{"compound": "amorphous InGaZnO4 with 6.9 OH groups/nm²", "system": "surface Zn atom (bonded to 4 O; 2.5 Å below the adsorbate-free surface's top heavy atom) beside intact adsorbed InCl3, adsorbed at an areal density of 0.86/nm²", "method": "r2SCAN ΔSCF on r2SCAN+rVV10 geometries", "remark": "its lab check passed, but had no case like this; one small patch, and a learned potential made the glass; the surface is metastable, as it has a lower form; partly dissociated, with a bond stretched by over 18%; its calibration, in a metal, may not carry over; a bond of the surface opens", "Zn 2p3/2 binding energy (referenced to the vacuum level of the adsorbate-free surface, calibrated to one measured line) [eV]": 1026.02}